entrance-channel complex of gas-phase protonolysis, Sb(N(CH3)2)3 + CH3OH → Sb(N(CH3)2)2(CH3O) + HN(CH3)2, total electron spin 0 by PBE0-D3(BJ)//ωB97X-D3(BJ) (remark: not checked against measurements) -> enthalpy change from the free reactants at 298 K -27.4 kJ/mol
reactant complex of the gas-phase ligand exchange PtH(CH3)2Cp + AlH3 → PtH2(CH3)Cp + AlH2(CH3), total electron spin 0 by r2SCAN-D4//ωB97X-D3(BJ) (remark: not checked against measurements) -> enthalpy change from the free reactants at 298 K -58.9 kJ/mol
an intermediate of the gas-phase ligand exchange Zr(CH3)F3 + Al(CH3)3 → Zr(CH3)2F2 + Al(CH3)2F, singlet, with both the old and the new bonds, off the path by PBE0-D3(BJ)//ωB97X-D3(BJ) (remark: not checked against measurements) -> enthalpy change from the free reactants at 298 K -76.5 kJ/mol
reactant complex of the gas-phase abstraction Nb(N(CH3)2)5 + OH → Nb(CH3NCH2)(N(CH3)2)4 + H2O, spin-1/2 state by PW6B95-D3(BJ)//ωB97X-D3(BJ) (remark: not checked against measurements) -> enthalpy change from the free reactants at 298 K -202.6 kJ/mol
pre-reaction complex of the gas-phase protonolysis SnCl2 + CH3CH(CH3)OH → Sn(CH3CH(CH3)O)Cl + HCl, total electron spin 0 by PBE0-D3(BJ)//ωB97X-D3(BJ) (remark: not checked against measurements) -> enthalpy change from the free reactants at 298 K -77.6 kJ/mol
reactant complex of the gas-phase ligand exchange Ru(EtCp)(dmpd) + AlCl3 → Ru(EtCp)Cl + Al(dmpd)Cl2, singlet; dmpd: 2,4-dimethylpentadienyl by r2SCAN-D4//ωB97X-D3(BJ) (remark: not checked against measurements) -> enthalpy change from the free reactants at 298 K -121.4 kJ/mol
product complex of the gas-phase ligand exchange Rh(C2H4)2(acac) + SiH2Cl2 → Rh(C2H4)2Cl + SiH2ClOC(CH3)(CHC(CH3)(O)), singlet; acac: acetylacetonate by ωB97M-V//ωB97X-D3(BJ) (remark: not checked against measurements) -> enthalpy change from the free reactants at 298 K -38.2 kJ/mol
entrance-channel complex of the gas-phase Sc(OH)Br2 + H2O → Sc(OH)2Br + HBr protolysis, total electron spin 0 by PW6B95-D3(BJ)//ωB97X-D3(BJ) (remark: not checked against measurements) -> enthalpy change from the free reactants at 298 K -108.6 kJ/mol
ligand-exchange intermediate for YCl3(g) + AlH(CH3)2(g) → YHCl2(g) + Al(CH3)2Cl(g), singlet spin state, old bonds retained alongside the new by PW6B95-D3(BJ)//ωB97X-D3(BJ) (remark: not checked against measurements) -> enthalpy change from the free reactants at 298 K -156.0 kJ/mol
prereaction complex for gas-phase formation of Ni(NH2)2(CO)3 from Ni(CO)3 and N2H4 by oxidative addition (OA), total electron spin 0 by ωB97M-V//ωB97X-D3(BJ) (remark: not checked against measurements) -> enthalpy change from the free reactants at 298 K -56.8 kJ/mol
ligand-exchange intermediate for HfH2Cl2(g) + AlH3(g) → HfH3Cl(g) + AlH2Cl(g), singlet spin state, old bonds retained alongside the new by r2SCAN-D4//ωB97X-D3(BJ) (remark: not checked against measurements) -> enthalpy change from the free reactants at 298 K -97.8 kJ/mol
reactant complex (RC) for the abstraction RhH(CO)4(g) + NH2(g) → Rh(CO)4(g) + NH3(g), spin-1/2 state by PBE0-D3(BJ)//ωB97X-D3(BJ) (remark: not checked against measurements) -> enthalpy change from the free reactants at 298 K -6.9 kJ/mol
entrance-channel complex of the gas-phase Ta(CH3O)5 + N2H4 → Ta(NH2NH)(CH3O)4 + CH3OH protolysis, total electron spin 0 by r2SCAN-D4//ωB97X-D3(BJ) (remark: not checked against measurements) -> enthalpy change from the free reactants at 298 K -79.7 kJ/mol
the product complex of the gas-phase ligand exchange TaI5 + Al(N(CH3)2)3 → Ta(N(CH3)2)I4 + Al(N(CH3)2)2I, singlet by PW6B95-D3(BJ)//ωB97X-D3(BJ) (remark: not checked against measurements) -> enthalpy change from the free reactants at 298 K -133.0 kJ/mol
product complex of the gas-phase abstraction Ni(tmeda)Cl2 + Cl → Ni(CH3N(CH3)CH2CHN(CH3)CH3)Cl2 + HCl, doublet; tmeda: tetramethylethylenediamine by PW6B95-D3(BJ)//ωB97X-D3(BJ) (remark: not checked against measurements; spin-contaminated) -> enthalpy change from the free reactants at 298 K -115.7 kJ/mol
reactant complex of the gas-phase abstraction Ni(tmeda)Cl2 + O → Ni(CH3N(CH2)CH2CH2N(CH3)CH3)Cl2 + OH, triplet; tmeda: tetramethylethylenediamine by PW6B95-D3(BJ)//ωB97X-D3(BJ) (remark: not checked against measurements; spin-contaminated) -> enthalpy change from the free reactants at 298 K -84.4 kJ/mol
post-reactive complex for Nb(CH3)3Cl2 + Zn(C2H5)2 → Nb(C2H5)(CH3)3Cl + Zn(C2H5)Cl (ligand exchange, gas phase), total electron spin 0 by ωB97M-V//ωB97X-D3(BJ) (remark: not checked against measurements) -> enthalpy change from the free reactants at 298 K -38.2 kJ/mol
gas-phase Mo(CH2CHCH2)4···AlH3 adduct formed prior to ligand exchange to MoH(CH2CHCH2)3 and AlH2(CH2CHCH2), total electron spin 0 by ωB97M-V//ωB97X-D3(BJ) (remark: not checked against measurements) -> enthalpy change from the free reactants at 298 K -37.5 kJ/mol
pre-reaction complex of the gas-phase oxidative addition Rh(Me-amd)(CO) + CH4 → RhH(Me-amd)(CH3)(CO), singlet; Me-amd: N,N'-dimethylacetamidinate by r2SCAN-D4//ωB97X-D3(BJ) (remark: not checked against measurements) -> enthalpy change from the free reactants at 298 K -61.2 kJ/mol
ligand-exchange intermediate for Nb(CH3O)5(g) + AlCl3(g) → Nb(CH3O)4Cl(g) + Al(CH3O)Cl2(g), singlet spin state, old bonds retained alongside the new by PBE0-D3(BJ)//ωB97X-D3(BJ) (remark: not checked against measurements) -> enthalpy change from the free reactants at 298 K -207.1 kJ/mol
reactant complex of the gas-phase protolysis MoO2(acac)2 + HN(CH3)2 → MoO2(N(CH3)2)(acac) + Hacac, singlet; Hacac: acetylacetone (enol), acac: acetylacetonate by ωB97M-V//ωB97X-D3(BJ) (remark: not checked against measurements) -> enthalpy change from the free reactants at 298 K -32.3 kJ/mol
entrance-channel complex of the protolysis PtCl2(CO)2(g) + (CH3)2NNH2(g) → Pt(CH3N(CH3)NH)Cl(CO)2(g) + HCl(g), total electron spin 0 by PBE0-D3(BJ)//ωB97X-D3(BJ) (remark: not checked against measurements) -> enthalpy change from the free reactants at 298 K -37.9 kJ/mol
the reactant complex of the gas-phase ligand exchange CuI + SiH2Cl2 → CuH + SiHCl2I, singlet by PBE0-D3(BJ)//ωB97X-D3(BJ) (remark: not checked against measurements) -> enthalpy change from the free reactants at 298 K -78.0 kJ/mol
the product complex of the gas-phase ligand exchange MoCl5 + Al(C2H5)3 → Mo(C2H5)Cl4 + Al(C2H5)2Cl, doublet by PW6B95-D3(BJ)//ωB97X-D3(BJ) (remark: not checked against measurements) -> enthalpy change from the free reactants at 298 K -196.8 kJ/mol
exit-channel complex of the gas-phase Si(OCH3)3(CH2CH2CH3) + SiCl(OSiH3)3 → SiCl(OCH3)2(CH2CH2CH3) + Si(OCH3)(OSiH3)3 reaction, singlet; second reactant: a molecular model of a chloride; surface modeled: silica by PW6B95-D3(BJ)//ωB97X-D3(BJ) (remark: not checked against measurements) -> enthalpy change from the free reactants at 298 K -53.0 kJ/mol
intermediate of the gas-phase ligand exchange Mo(CH2CHCH2)Cp(CO)2 + BCl3 → MoCpCl(CO)2 + BCl2CH2CHCH2, singlet spin state, old bonds retained alongside the new by PBE0-D3(BJ)//ωB97X-D3(BJ) (remark: not checked against measurements) -> enthalpy change from the free reactants at 298 K -32.1 kJ/mol
intermediate of the gas-phase oxidative addition Rh(EtCp) + H2S → RhH(EtCp)(SH), multiplicity = 3, bonds present: both old and new by PBE0-D3(BJ)//ωB97X-D3(BJ) (remark: not checked against measurements) -> enthalpy change from the free reactants at 298 K -102.5 kJ/mol
reactant complex of the gas-phase reaction Mo(N(CH3)2)4 + cyclo[OSiH2OSiH2] → Mo(OSiH2OSiH2N(CH3)2)(N(CH3)2)3, singlet; second reactant: a molecular model of a siloxane ring of two Si; surface modeled: silica by PW6B95-D3(BJ)//ωB97X-D3(BJ) (ωB97X-V for some structures) (remark: not checked against measurements) -> enthalpy change from the free reactants at 298 K -78.5 kJ/mol
an intermediate of the gas-phase ligand exchange Rh(acac)(cod) + AlH(CH3)2 → RhH(cod) + Al(acac)(CH3)2, singlet, with both the old and the new bonds; acac: acetylacetonate, cod: 1,5-cyclooctadiene by r2SCAN-D4//ωB97X-D3(BJ) (remark: not checked against measurements) -> enthalpy change from the free reactants at 298 K -144.4 kJ/mol
the reactant complex of the gas-phase ligand exchange NbH2F3 + BH3 → NbH3F2 + BH2F, singlet by ωB97M-V//ωB97X-D3(BJ) (remark: not checked against measurements) -> enthalpy change from the free reactants at 298 K -173.0 kJ/mol
the reactant complex of the gas-phase insertion IrH(CO)4 + SiF2 → Ir(SiHF2)(CO)4, singlet by ωB97M-V//ωB97X-D3(BJ) (remark: not checked against measurements) -> enthalpy change from the free reactants at 298 K -12.0 kJ/mol
product complex of the gas-phase protolysis TaH2(CH3O)Cp2 + CH3OH → TaH(CH3O)2Cp2 + H2, total electron spin 0 by ωB97M-V//ωB97X-D3(BJ) (remark: not checked against measurements) -> enthalpy change from the free reactants at 298 K -50.7 kJ/mol